Within PBE, InSn4 (Ccce) is found to have a cell volume per atom of 29.0 Å³ per atom.

Within r2SCAN, V substituting for Ti in TiSnSe4 (P3m1) (1 in 4) (remark: doubtful: it includes the strain energy of another functional's geometry) is found to have a substitution energy of 1.70 eV.

Within LDA, tetragonal ThSiO4 (110) (I4_1/amd) (10.1 Å film) is found to have an electron affinity (EA) of 3.19 eV.

When Co (fcc, Fm-3m) is measured, the work function is 5 eV. The (110) surface of Co (Fm-3m) (7.3 Å film) was studied in PBEsol (remark: doubtful), where its work function Φ equals 4.63 eV.

orthorhombic WMoSe3Te (Pmn2_1) was studied in PBE+D3(BJ), where its directional harmonic mean hole mass ⟨1/m_h*⟩⁻¹ equals 1.115 m₀.

Experimentally, bulk CdTe (zinc blende, F-43m) has a band gap of 1.5 eV. zinc-blende CdTe (110) (9.3 Å film) was studied in HSE06@PBE, where its calculated bandgap energy equals 2.01 eV.

A neutral Pd monovacancy in tetragonal PtPdSi (I-4m2) (24-atom cell) was studied in WC, where its electronic DOS in a window of about ±0.4 eV centered on the Fermi energy equals 0.398 states/eV per atom.

Within HSE06@PBE, orthorhombic Ge2N2O (110) (Imm2) (5.9 Å film) is found to have an ionization potential of 7.32 eV.